Crystal & Space group & Case & Method & Remark & Result & observed \\
\hline
rock-salt scandium monosulfide & - & (110) surface, 7.3 Å film & DFT (r2SCAN) & - & DOS within ~0.2 eV of E$_F$ 0.506 states/eV per atom & - \\
Mg$_2$Sb$_2$Yb(0001) surface & P$\bar{3}$m1 & 7.4 Å thin film & r²SCAN+D3(BJ) & doubtful: it includes the strain energy of another functional's geometry & E$_{surf}$ 0.73 J/m^2 & - \\
Fe$_2$Mn & P$\bar{3}$m1 & (10$\bar{1}$0) surface, 13.6 Å film & MEAM (force field) & - & E$_{surf}$ 2.09 J/m^2 & - \\
NaCs$_2$AsO$_4$ & P2$_1$/m & neutral vacant Na site (Va$_{Na}$), 32-atom cell, from the pure elements & PET-OMat-S (machine-learned potential) & - & E$_{form}$ 3.41 eV & - \\
SnVSe$_4$ & P2/m & 2D form, 2 layers & DFT (r2SCAN) & - & DOS within ~0.2 eV of E$_F$ 0.418 states/eV per atom; spin polarization near the Fermi level 61.91 % & - \\
ordered Cd$_{0.8}$Zn$_{0.2}$S$_{0.6}$Se$_{0.4}$ & Imm2 & - & Stillinger-Weber (force field) & - & volume per atom 24.8 Å³ per atom & - \\
ordered Sn$_{0.5}$Ge$_{0.5}$HfO$_4$ & Cmm2 & neutral vacant Hf site (Va$_{Hf}$) (site 2 of 2), 24-atom cell, from the pure elements & MACE-MPA-0 (machine-learned potential) & - & E$_{form}$ 15.99 eV & - \\
CdSnP$_2$ (cadmium tin phosphide) & R3m & In-for-Cd substitution (In$_{Cd}$), 1 in 7 & DFT (PBEsol) & - & ΔE$_{sub}$ -0.34 eV & - \\
ordered Zr$_{0.5}$Ti$_{0.5}$C & P4/mmm & - & DFT (PBE) & - & lattice parameter a 3.215 Å; c-axis lattice parameter 4.526 Å; mass density 5.791 g/cm³; nearest-neighbor distance averaged over all atoms 2.263 Å; closest atom–atom distance 2.263 Å & - \\
GaAs & I-4m2 & S substituting for As, under -3% of biaxial strain in the (001) plane, 1 in 16 & DFT (PBEsol) & doubtful & ΔE$_{sub}$ 0.18 eV & - \\
AlYO3 & P3m1 & (11-20) surface, 6.6 Å film & DFT (PBEsol) & - & ionisation energy 5.20 eV & - \\
MoSeTe & P2$_1$/m & - & PBE+D3(BJ) & - & mean layer spacing 6.461 Å & - \\
NbTiC$_2$ & P4/mmm & (110) surface, 6.6 Å film & DFT (PBEsol) & - & DOS within ~0.2 eV of E$_F$ 0.239 states/eV per atom & - \\
orthorhombic lithium thiogallate & - & (010) surface, 11.8 Å film & DFT-LDA & doubtful: it includes the strain energy of another functional's geometry & E$_{surf}$ 0.62 J/m^2 & - \\
RuWSi & P31m & As-for-Si substitution (As$_{Si}$) (3-fold site), 1 in 9 & DFT (r2SCAN) & - & ΔE$_{sub}$ 1.08 eV & - \\
ordered Hf$_{0.5}$Zr$_{0.5}$N & Pmma & - & LAK & - & DOS within ~0.4 eV of E$_F$ 0.240 states/eV per atom & - \\
ordered Ga$_{0.5}$Al$_{0.5}$As & Pmn2$_1$ & - & DFT (PBEsol) & - & lattice parameter a 4.013 Å; b-axis lattice constant 8.030 Å; c-axis lattice parameter 5.663 Å; mass density 4.487 g/cm³; nearest-neighbor distance averaged over all atoms 2.453 Å; closest atom–atom distance 2.451 Å & - \\
TiOCl (titanium(III) oxychloride) & Pmmn & 2D form, 1 layer & r²SCAN+rVV10 & doubtful & work function φ 5.11 eV & - \\
Mg2Li3NiIn2 & P-4m2 & - & DFT (PBE) & - & mass density 4.287 g/cm³; nearest-neighbor distance averaged over all atoms 2.781 Å; lattice parameter a 4.556 Å; c-axis lattice parameter 6.675 Å; mean separation ⟨d⟩ between nickel and its 8 closest neighbors 2.754 Å; mean separation ⟨d⟩ between lithium and its 8 closest neighbors 2.850 Å & - \\
Mn2CoNiP2 & P21/m & (010) surface, 5.1 Å film & revPBE & - & work function φ 4.25 eV & - \\
Sn$_2$Zr$_2$GeC$_3$ & Cmm2 & - & PET-MAD-S 1.6 (machine-learned potential) & doubtful: the cell and its end members may not have kept one structure & enthalpy of mixing ΔH$_{mix}$ from the P$\bar{4}$3m end members Sn$_4$GeC$_3$ and Zr$_4$GeC$_3$ 75.77 meV per atom & - \\
WGe$_2$ (tungsten digermanide) & I4/mmm & - & DFT (PBE) & - & formation enthalpy 0.06 eV/atom & - \\
FeCo & Imma & (001) surface, 7.9 Å film & DFT-LDA & - & work function φ 4.88 eV & - \\
SnO (tin monoxide) & - & neutral vacant Sn site (Va$_{Sn}$) in a sheet, 36-atom cell, O-rich & MACE-MPA-0 (machine-learned potential) & - & E$_{form}$ -0.79 eV & - \\
AlCuPt$_2$ & P4/mmm & Ge-for-Al substitution (Ge$_{Al}$), 1 in 8 & DFT (r2SCAN) & - & DOS within ~0.4 eV of E$_F$ 0.201 states/eV per atom & - \\
Th (thorium) & Fm$\bar{3}$m & (110) surface, 5.3 Å film & DFT (r2SCAN) & - & E$_{surf}$ 1.33 J/m^2 & - \\
HfWO4 & Cmmm & - & DFT (PBE) & - & formation enthalpy -2.51 eV/atom & - \\
Ga5P2As3 & Imm2 & (100) surface, 3.9 Å film & DFT (r2SCAN) & - & EA 3.57 eV & - \\
LuF$_3$ (lutetium fluoride) & P$\bar{3}$m1 & (11$\bar{2}$0) surface, 5.8 Å film & HSE06@PBE & - & ionisation energy 10.53 eV & - \\
Al$_2$Ti$_4$CN & P$\bar{3}$m1 & neutral vacant C site (Va$_{C}$), 32-atom cell, from the pure elements & PET-OMat-S (machine-learned potential) & - & E$_{form}$ 2.89 eV & - \\
NiPtTe$_2$ & R3m & neutral vacant Ni site (Va$_{Ni}$), 28-atom cell & PBE+D3(BJ) & - & DOS within ~0.4 eV of E$_F$ 0.508 states/eV per atom & - \\
rock-salt lead telluride & - & (001) surface, 6.4 Å film & hybrid DFT (HSE06) & doubtful: the k-points may have missed a band edge, or a crossing of bands & theoretical band gap 1.68 eV & bulk PbTe (rock salt, Fm-3m): band gap = 0.32 eV (300 K) \\